GGA-PBEsol run on Cd4Se3Te in Cm finished: ΔHf = -0.50 eV/atom
r²SCAN run on FeRh4Si2 in No. 166, Zn(Fe), 1 out of 4 finished: substitution energy E_sub = -0.43 eV
r²SCAN run on TiMoAl4 in I-4m2, neutral Al vacancy (next to 8 Al and 4 Mo), 48-atom cell finished: electronic DOS in a window of about ±0.4 eV centered on the Fermi energy = 0.564 states/eV per atom
PET-OMAD-S (machine-learned potential) run on Sr4Zn8SnGeSi6 in No. 121 finished: V/N = 19.3 Å³ per atom
GGA-PBEsol run on TaCuAl6 in No. 123, Zn(Cu), 1 out of 4 finished: electronic DOS in a window of about ±0.4 eV centered on the Fermi energy = 0.498 states/eV per atom
GGA-PBEsol run on Mn3Pt12Ga in No. 123 (remark: doubtful) finished: M_tot per cell = 12.33 μ_B
r²SCAN run on Nb2Mo3Si10 in No. 69, (010) surface, 8.0 Å slab finished: electronic DOS in a window of about ±0.2 eV centered on the Fermi energy = 0.426 states/eV per atom
LDA run on fluorite-type CoSi2, Sb(Co), 1 out of 8 finished: electronic DOS in a window of about ±0.4 eV centered on the Fermi energy = 0.248 states/eV per atom
r²SCAN run on CrPO5 in No. 85, isolated sheet, 2 ML finished: E_vac − E_CBM = 6.08 eV
r²SCAN run on V2Rh3 in No. 71, (110) surface, 8.6 Å slab finished: electronic DOS in a window of about ±0.2 eV centered on the Fermi energy = 1.107 states/eV per atom
MS1 run on Co2Ni in I4/mmm, (100) surface, 6.1 Å film finished: net spin moment = 1.52 Bohr magnetons per atom
HSE run on Pd2Si in No. 157, Li(Pd) (4-fold site), 1 out of 18 finished: substitution energy E_sub = 0.70 eV
HSE run on BaTa2O6 in P4/mmm, neutral O vacancy (2-fold site), 36-atom cell (remark: doubtful: the moment doesn't fit the electron count, so bands are partly filled on this k-mesh) finished: computed widest gap in the density of states around EF = 2.793 eV, computed HOMO-LUMO gap = 0.000 eV, M_tot per cell = 1 μ_B, max. atomic spin moment ms = 0.076 μ_B; vs measured: undoped BaTa2O6 (orthorhombic): band gap 4.1 eV
SevenNet-l3i5 (machine-learned potential) run on CaAuAl in No. 62, V(Ca)[0], 24-atom supercell, elemental reference states finished: energy of formation = 2.07 eV
r²SCAN run on La7Pt2Te2 in No. 44, Zr(La) (3-fold site), 1 out of 21 finished: electronic DOS in a window of about ±0.4 eV centered on the Fermi energy = 1.001 states/eV per atom
r²SCAN run on LuPd2Si in Pnma, (100) surface, 7.1 Å film finished: electron work function = 4.58 eV